DFT results

r2SCAN gives an O atom (bonded to 1 In and 2 Zn; 3.04 Å from the defect) at an O vacancy holding two H (charge 0; as two H on metals; the missing O was bonded to 1 In, 1 Ga and 2 Zn; nearest metals In at 2.1 Å, Zn at 2.1 Å, Zn at 2.1 Å, Ga at 2.5 Å and Zn at 3.4 Å) in amorphous 1:1:2 indium-gallium-zinc oxide (remark: not checked against measurements; a learned potential made the glass; with the core hole its sign may differ) an initial-state O 1s core-level shift (CLS) from the mean O binding energy in the defect-free film of -0.84 eV and a defect-induced initial-state shift in the O 1s binding energy of the same atom of -0.09 eV.
r2SCAN gives an O atom (bonded to 4 In; 3.16 Å from the defect) at an O vacancy holding two H (charge 0; as two H on metals; the missing O was bonded to 2 In, 1 Ga and 1 Zn; nearest metals In at 2.0 Å, In at 2.2 Å, Ga at 2.3 Å, Zn at 2.8 Å and Ga at 3.3 Å) in amorphous 3:1:2 indium-gallium-zinc oxide (remark: not checked against measurements; a learned potential made the glass; includes a lasting rearrangement of the glass; with the core hole its sign may differ) an initial-state O 1s core-level shift (CLS) from the mean O binding energy in the defect-free film of 0.11 eV and a defect-induced initial-state shift in the O 1s binding energy of the same atom of 0.01 eV.
r2SCAN predicts that an O atom (bonded to 1 In and 2 Ga; 3.92 Å from the defect) at an O vacancy (charge +2; the missing O was bonded to 3 Ga; nearest metals Ga at 2.2 Å, Ga at 2.6 Å, Ga at 2.9 Å, Ga at 3.1 Å and Ga at 3.1 Å) in amorphous In-Ga oxide (In:Ga = 1:5) (remark: not checked against measurements; a learned potential made the glass; without the cell's charged background, about 0.2 eV higher per unit of positive charge; with the core hole its sign may differ) has an initial-state O 1s core-level shift (CLS) from the mean O binding energy in the defect-free film of 0.41 eV and a defect-induced initial-state shift in the O 1s binding energy of the same atom of 0.49 eV.
r2SCAN gives an O atom (bonded to 1 In, 1 Ga and 2 Zn; 3.00 Å from the defect) at an O vacancy (charge 0; the missing O was bonded to 2 In and 1 Ga; nearest metals Zn at 1.5 Å, Ga at 1.8 Å, In at 2.2 Å, In at 2.4 Å and In at 3.7 Å) in amorphous 1:2:1 indium-gallium-zinc oxide (remark: not checked against measurements; a learned potential made the glass; with the core hole its sign may differ) an initial-state O 1s core-level shift (CLS) from the mean O binding energy in the defect-free film of 0.21 eV and a defect-induced initial-state shift in the O 1s binding energy of the same atom of 0.03 eV.
r2SCAN predicts that an O atom (bonded to 3 Ga; 2.98 Å from the defect) at interstitial H (charge -1; as H on metal; nearest metals Ga at 1.6 Å, Ga at 2.6 Å, Ga at 2.7 Å, Ga at 2.8 Å and Zn at 2.9 Å) in amorphous gallium-zinc oxide (5:1 Ga:Zn) (remark: not checked against measurements; a learned potential made the glass; usually not the lowest form at this charge; without the cell's charged background, about 0.2 eV higher per unit of positive charge; with the core hole its sign may differ) has an initial-state O 1s core-level shift (CLS) from the mean O binding energy in the defect-free film of -0.08 eV and a defect-induced initial-state shift in the O 1s binding energy of the same atom of 0.49 eV.
r2SCAN gives an O atom (bonded to 1 Ga and 2 Zn; 3.01 Å from the defect) at interstitial H (charge -1; as a hydroxyl; nearest metals Zn at 2.6 Å, In at 2.7 Å, Ga at 2.8 Å, In at 2.9 Å and In at 2.9 Å) in amorphous 5:1:6 indium-gallium-zinc oxide (remark: not checked against measurements; a learned potential made the glass; it may ionize in a larger cell; metals trap two of the electrons, and in HSE06 such forms are almost never as stable as charge +1; without the cell's charged background, about 0.2 eV higher per unit of positive charge; with the core hole its sign may differ) an initial-state O 1s core-level shift (CLS) from the mean O binding energy in the defect-free film of -0.22 eV and a defect-induced initial-state shift in the O 1s binding energy of the same atom of -0.08 eV.
r2SCAN predicts that an O atom (bonded to 2 In and 2 Zn; 3.29 Å from the defect) at an O vacancy (charge +2; the missing O was bonded to 2 In and 2 Zn; nearest metals In at 2.4 Å, In at 2.4 Å, Zn at 2.6 Å, Zn at 3.4 Å and Zn at 3.5 Å) in amorphous In-Ga-Zn oxide (In:Ga:Zn = 2:1:3) (remark: not checked against measurements; a learned potential made the glass; without the cell's charged background, about 0.2 eV higher per unit of positive charge; with the core hole its sign may differ) has an initial-state O 1s core-level shift (CLS) from the mean O binding energy in the defect-free film of 0.30 eV and a defect-induced initial-state shift in the O 1s binding energy of the same atom of 0.30 eV.
r2SCAN gives an O atom (of a hydroxyl; neighbours In at 2.25 Å (which has 6 O), In at 2.36 Å (6 O), In at 2.37 Å (4 O); H at 0.999 Å; 1.0 Å from the defect) at interstitial H (charge -1; as a hydroxyl; nearest metals In at 2.6 Å, In at 2.6 Å, In at 2.7 Å, Ga at 3.1 Å and In at 3.1 Å) in amorphous 4:1:1 indium-gallium-zinc oxide (remark: not checked against measurements; a learned potential made the glass; metals trap two of the electrons, and in HSE06 such forms are almost never as stable as charge +1; includes a lasting rearrangement of the glass; without the cell's charged background, about 0.2 eV higher per unit of positive charge; with the core hole its sign may differ) an initial-state O 1s core-level shift (CLS) from the mean O binding energy in the defect-free film of 0.96 eV and a defect-induced initial-state shift in the O 1s binding energy of the same atom of 1.48 eV.
r2SCAN gives an O atom (bonded to 4 In; to 3 In without the defect; 2.63 Å from the defect) at an O vacancy holding two H (charge 0; as two H on metals; the missing O was bonded to 3 In; nearest metals In at 2.0 Å, In at 2.1 Å, In at 2.2 Å, In at 3.3 Å and Zn at 3.3 Å) in amorphous indium-zinc oxide (5:1 In:Zn) (remark: not checked against measurements; a learned potential made the glass; with the core hole its sign may differ) an initial-state O 1s core-level shift (CLS) from the mean O binding energy in the defect-free film of 0.19 eV and a defect-induced initial-state shift in the O 1s binding energy of the same atom of -0.30 eV.
r2SCAN gives an O atom (bonded to 2 In and 2 Ga; 4.00 Å from the defect) at an O vacancy holding one H (charge -1; as H on metal; the missing O was bonded to 2 In and 2 Zn; nearest metals Zn at 1.7 Å, Zn at 1.9 Å, In at 2.4 Å, Zn at 2.5 Å and Ga at 3.2 Å) in amorphous In-Ga-Zn oxide (In:Ga:Zn = 3:1:1) (remark: not checked against measurements; a learned potential made the glass; it may ionize in a larger cell; metals trap two of the electrons, and in HSE06 such forms are almost never as stable as charge +1; includes a lasting rearrangement of the glass; without the cell's charged background, about 0.2 eV higher per unit of positive charge; with the core hole its sign may differ) an initial-state O 1s core-level shift (CLS) from the mean O binding energy in the defect-free film of 0.88 eV and a defect-induced initial-state shift in the O 1s binding energy of the same atom of -0.10 eV.
r2SCAN gives an O atom (bonded to 1 Ga and 2 Zn; 3.61 Å from the defect) at interstitial H (charge +1; as a hydroxyl; nearest metals Zn at 2.4 Å, In at 2.5 Å, Zn at 2.5 Å, In at 2.6 Å and Zn at 2.7 Å) in amorphous 1:1:4 indium-gallium-zinc oxide (remark: not checked against measurements; a learned potential made the glass; includes a lasting rearrangement of the glass; without the cell's charged background, about 0.2 eV higher per unit of positive charge; with the core hole its sign may differ) an initial-state O 1s core-level shift (CLS) from the mean O binding energy in the defect-free film of -0.60 eV and a defect-induced initial-state shift in the O 1s binding energy of the same atom of 0.07 eV.
r2SCAN predicts that an O atom (bonded to 1 Ga and 3 Zn; 2.99 Å from the defect) at an O vacancy (charge 0; the missing O was bonded to 1 Ga and 2 Zn; nearest metals Ga at 1.5 Å, Zn at 1.5 Å, Zn at 1.8 Å, Ga at 3.1 Å and Zn at 3.2 Å) in amorphous gallium-zinc oxide (1:5 Ga:Zn) (remark: not checked against measurements; a learned potential made the glass; with the core hole its sign may differ) has an initial-state O 1s core-level shift (CLS) from the mean O binding energy in the defect-free film of 0.19 eV and a defect-induced initial-state shift in the O 1s binding energy of the same atom of -0.15 eV.
r2SCAN gives an O atom (bonded to 2 In and 2 Zn; 2.06 Å from the defect) at interstitial H (charge -1; as a hydroxyl; nearest metals Zn at 2.5 Å, Zn at 2.6 Å, Zn at 2.7 Å, Zn at 2.7 Å and In at 2.9 Å) in amorphous indium-zinc oxide (1:3 In:Zn) (remark: not checked against measurements; a learned potential made the glass; it may ionize in a larger cell; metals trap two of the electrons, and in HSE06 such forms are almost never as stable as charge +1; includes a lasting rearrangement of the glass; without the cell's charged background, about 0.2 eV higher per unit of positive charge; with the core hole its sign may differ) an initial-state O 1s core-level shift (CLS) from the mean O binding energy in the defect-free film of 0.17 eV and a defect-induced initial-state shift in the O 1s binding energy of the same atom of 0.21 eV.
r2SCAN predicts that an O atom (bonded to 4 Zn; 3.13 Å from the defect) at an O vacancy (charge +2; the missing O was bonded to 2 Ga and 2 Zn; nearest metals Ga at 1.9 Å, Zn at 2.2 Å, Zn at 2.3 Å, Ga at 3.3 Å and Zn at 3.6 Å) in amorphous gallium-zinc oxide (1:1 Ga:Zn) (remark: not checked against measurements; a learned potential made the glass; includes a lasting rearrangement of the glass; without the cell's charged background, about 0.2 eV higher per unit of positive charge; with the core hole its sign may differ) has an initial-state O 1s core-level shift (CLS) from the mean O binding energy in the defect-free film of 0.04 eV and a defect-induced initial-state shift in the O 1s binding energy of the same atom of 0.20 eV.
r2SCAN predicts that an O atom (bonded to 2 In and 1 Ga; 2.81 Å from the defect) at an O vacancy holding two H (charge +2; as one H on metal and a hydroxyl; the missing O was bonded to 1 In, 2 Ga and 1 Zn; nearest metals Ga at 1.8 Å, Ga at 2.3 Å, In at 2.4 Å, Zn at 2.8 Å and Ga at 3.4 Å) in amorphous 2:3:1 indium-gallium-zinc oxide (remark: not checked against measurements; a learned potential made the glass; without the cell's charged background, about 0.2 eV higher per unit of positive charge; with the core hole its sign may differ) has an initial-state O 1s core-level shift (CLS) from the mean O binding energy in the defect-free film of 0.06 eV and a defect-induced initial-state shift in the O 1s binding energy of the same atom of 0.10 eV.
r2SCAN gives an O atom (bonded to 4 In; 2.91 Å from the defect) at interstitial H (charge -1; as H on metal; nearest metals In at 1.8 Å, In at 2.3 Å, Ga at 2.5 Å, In at 3.2 Å and Ga at 3.5 Å) in amorphous indium-gallium oxide (2:1 In:Ga) (remark: not checked against measurements; a learned potential made the glass; usually not the lowest form at this charge; without the cell's charged background, about 0.2 eV higher per unit of positive charge; with the core hole its sign may differ) an initial-state O 1s core-level shift (CLS) from the mean O binding energy in the defect-free film of -0.18 eV and a defect-induced initial-state shift in the O 1s binding energy of the same atom of -0.26 eV.
r2SCAN predicts that an O atom (neighbours Zn at 1.91 Å (which has 4 O), In at 2.11 Å (5 O), In at 2.14 Å (5 O); 2.6 Å from the defect) at an O vacancy holding two H (charge 0; as two H on metals; the missing O was bonded to 4 Zn; nearest metals Zn at 1.7 Å, Zn at 2.0 Å, Zn at 2.1 Å, Zn at 2.6 Å and In at 3.1 Å) in amorphous indium-zinc oxide (1:5 In:Zn) (remark: not checked against measurements; a learned potential made the glass; with the core hole its sign may differ) has an initial-state O 1s core-level shift (CLS) from the mean O binding energy in the defect-free film of 0.29 eV and a defect-induced initial-state shift in the O 1s binding energy of the same atom of -0.28 eV.
r2SCAN gives an O atom (bonded to 3 In and 1 Zn; 3.17 Å from the defect) at an O vacancy (charge 0; the missing O was bonded to 3 In and 1 Zn; nearest metals In at 1.6 Å, Zn at 1.8 Å, In at 2.0 Å, In at 2.9 Å and In at 3.7 Å) in amorphous indium-zinc oxide (2:1 In:Zn) (remark: not checked against measurements; a learned potential made the glass; includes a lasting rearrangement of the glass; with the core hole its sign may differ) an initial-state O 1s core-level shift (CLS) from the mean O binding energy in the defect-free film of 0.27 eV and a defect-induced initial-state shift in the O 1s binding energy of the same atom of 0.32 eV.
r2SCAN predicts that an O atom (bonded to 2 In and 2 Zn; 3.41 Å from the defect) at an O vacancy holding one H (charge +1; as H on metal; the missing O was bonded to 1 In and 2 Zn; nearest metals Zn at 1.7 Å, Zn at 1.9 Å, In at 2.2 Å, Zn at 3.3 Å and Zn at 3.5 Å) in amorphous In-Zn oxide (In:Zn = 1:1) (remark: not checked against measurements; a learned potential made the glass; without the cell's charged background, about 0.2 eV higher per unit of positive charge; with the core hole its sign may differ) has an initial-state O 1s core-level shift (CLS) from the mean O binding energy in the defect-free film of 0.36 eV and a defect-induced initial-state shift in the O 1s binding energy of the same atom of 0.31 eV.
r2SCAN predicts that an O atom (bonded to 3 In and 1 Ga; 3.83 Å from the defect) at an O vacancy with one H 2.9 Å away (charge -1; as H on metal; the missing O was bonded to 2 In, 1 Ga and 1 Zn; the metals nearest to the vacant site are Ga at 1.6 Å, In at 1.9 Å, Zn at 2.3 Å, In at 2.3 Å and Zn at 3.0 Å) in amorphous In-Ga-Zn oxide (In:Ga:Zn = 2:1:1) (remark: not checked against measurements; a learned potential made the glass; it may ionize in a larger cell; metals trap two of the electrons, and in HSE06 such forms are almost never as stable as charge +1; without the cell's charged background, about 0.2 eV higher per unit of positive charge; with the core hole its sign may differ) has an initial-state O 1s core-level shift (CLS) from the mean O binding energy in the defect-free film of 0.40 eV and a defect-induced initial-state shift in the O 1s binding energy of the same atom of -0.06 eV.
r2SCAN predicts that an O atom (bonded to 3 In; to 4 In without the defect; 3.56 Å from the defect) at interstitial H (charge -1; as a hydroxyl; nearest metals In at 2.5 Å, In at 2.6 Å, In at 2.8 Å, In at 2.9 Å and In at 3.3 Å) in amorphous In2O3 (remark: not checked against measurements; a learned potential made the glass; it may ionize in a larger cell; metals trap two of the electrons, and in HSE06 such forms are almost never as stable as charge +1; without the cell's charged background, about 0.2 eV higher per unit of positive charge; with the core hole its sign may differ) has an initial-state O 1s core-level shift (CLS) from the mean O binding energy in the defect-free film of -0.54 eV and a defect-induced initial-state shift in the O 1s binding energy of the same atom of -0.43 eV.
r2SCAN gives an O atom (bonded to 3 Ga; 3.15 Å from the defect) at interstitial H (charge -1; as a hydroxyl; nearest metals Ga at 2.4 Å, Zn at 2.5 Å, Ga at 2.8 Å, In at 2.8 Å and Zn at 3.0 Å) in amorphous 1:4:1 indium-gallium-zinc oxide (remark: not checked against measurements; a learned potential made the glass; metals trap two of the electrons, and in HSE06 such forms are almost never as stable as charge +1; without the cell's charged background, about 0.2 eV higher per unit of positive charge; with the core hole its sign may differ) an initial-state O 1s core-level shift (CLS) from the mean O binding energy in the defect-free film of 0.24 eV and a defect-induced initial-state shift in the O 1s binding energy of the same atom of 0.11 eV.
r2SCAN gives an O atom (neighbours In at 2.07 Å (which has 5 O), In at 2.19 Å (5 O), In at 2.29 Å (5 O), In at 2.43 Å (6 O); 3.05 Å from the defect) at an O vacancy with one H 3.1 Å away (charge -1; as H on metal; the missing O was bonded to 4 In; the metals nearest to the vacant site are In at 1.7 Å, In at 1.9 Å, In at 2.2 Å, In at 3.1 Å and In at 3.7 Å) in amorphous In-Ga-Zn oxide (In:Ga:Zn = 10:1:1) (remark: not checked against measurements; a learned potential made the glass; it may ionize in a larger cell; metals trap two of the electrons, and in HSE06 such forms are almost never as stable as charge +1; without the cell's charged background, about 0.2 eV higher per unit of positive charge; with the core hole its sign may differ) an initial-state O 1s core-level shift (CLS) from the mean O binding energy in the defect-free film of 0.31 eV and a defect-induced initial-state shift in the O 1s binding energy of the same atom of -0.42 eV.
r2SCAN gives an O atom (bonded to 1 In and 2 Ga; 3.54 Å from the defect) at an O vacancy with one H 4.3 Å away (charge -1; as H on metal; the missing O was bonded to 1 In and 2 Ga; the metals nearest to the vacant site are Ga at 1.6 Å, Ga at 1.7 Å, In at 1.8 Å, Ga at 2.7 Å and Ga at 4.2 Å) in amorphous indium-gallium oxide (1:1 In:Ga) (remark: not checked against measurements; a learned potential made the glass; metals trap two of the electrons, and in HSE06 such forms are almost never as stable as charge +1; without the cell's charged background, about 0.2 eV higher per unit of positive charge; with the core hole its sign may differ) an initial-state O 1s core-level shift (CLS) from the mean O binding energy in the defect-free film of 0.12 eV and a defect-induced initial-state shift in the O 1s binding energy of the same atom of 0.07 eV.